Calculated properties

Compound & Symmetry & Method & Crystallographic density Dx [g cm⁻³] & Decomposition energy ΔEd (compound minus competing phases) [meV atom⁻¹] & Energy of cohesion [eV per atom] \\
\hline
Li3Mn(IO3)6 & P-1, #2 & DFT-r2SCAN & 4.65 & 42 & 3.18 \\